hexagonal C40 TiSi$_2$ (0001), thickness t = 6.5 Å
functional: DFT-LDA
E$_{vac}$ − E$_F$: 3.98 eV
measured: TiSi2 (Fddd): work function 4 eV